VW2MoSi8 in P4/mmm was studied in vdW-DF, where its density of states within about 0.4 eV of the Fermi level equals 0.248 states/eV per atom.

Within HSE06, HfNb3V2N6 in P3m1 is found to have a density of states within about 0.4 eV of the Fermi level of 0.198 states/eV per atom.

Within HSE06, Ti2Ag5Au in Cmmm is found to have a density of states within about 0.4 eV of the Fermi level of 0.308 states/eV per atom, a spin polarisation near the Fermi level of -9.68 % and a largest spin moment on one atom of 1.409 μB.

ordered TiMoS2.5Te1.5 in P3m1, #156 (uniaxial strain ∥ [1-100]: +2.25%) was studied in rVV10, where its density of states within about 0.4 eV of the Fermi level equals 0.505 states/eV per atom, its energy relative to the unstrained cell equals 2.572 meV/atom and its uniaxial stress, positive in tension equals 1.726 GPa.